DFT results

A15 V₃Pd, substitutional Ru impurity at the Pd site, on 1 of 8 sublattice sites; r²SCAN; ΔE_sub: -0.9 eV
ordered VSnS₂.₅Se₁.₅ [Pm], substitutional As impurity at the Se site (site 2 of 3), on 1 of 6 sublattice sites; r2SCAN+D3(BJ); ΔE_sub: 1.1 eV
InGa5As4Sb2 [Pmm2], Zn substituting for Ga (site 3 of 5), 1 in 10; HSE06 (remark: doubtful: it includes the strain energy of another functional's geometry); ΔE_sub: 0.6 eV
Ca2Pd4SnGe3 [C222], Ga substituting for Ge (4-fold site), 1 in 9; r²SCAN; ΔE_sub: -0.4 eV
Sc₂C₃N₆ [R-3c], substitutional B impurity at the C site, on 1 of 12 sublattice sites; GGA-PBEsol; ΔE_sub: 1.0 eV
ordered TaW₀.₅Mo₀.₅Se₄ [P-6m2], substitutional Sb impurity at the Se site (site 2 of 4), on 1 of 32 sublattice sites; MACE-MPA-0 (machine-learned potential) (remark: doubtful: it includes the strain energy of another functional's geometry); ΔE_sub: 1.7 eV
Ti-Nb-Zn compound Ti₃NbZn₈ [P3m1], substitutional Ag impurity at the Zn site (site 1 of 4), on 1 of 24 sublattice sites; MACE-MPA-0 (machine-learned potential); ΔE_sub: 0.8 eV
palladium nickel germanide (Pd₃NiGe₄) [Pm], substitutional Sn impurity at the Ge site (next to 2 Ge, 2 Ni and 4 Pd), on 1 of 16 sublattice sites; r2SCAN+SOC (remark: doubtful: it includes the strain energy of another functional's geometry); ΔE_sub: 0.1 eV